transition-state theory on ωB97M-V//r2SCAN+rVV10 gives the reaction OH* + CF3COOH → O2CCF3* + H2O on a-SiO2 with a surface OH coverage of 4.1 per nm² (A = 1.45 nm², P = 10 Pa) (remark: not checked against measurements; one patch of a glass that a learned potential made; the slab has a lower form) a −kB d ln k_des/d(1/T) of the gaseous product at 250 °C of 0.49 eV and a log10 k_des (k_des in s⁻¹) for the gaseous product at 250 °C of 11.0.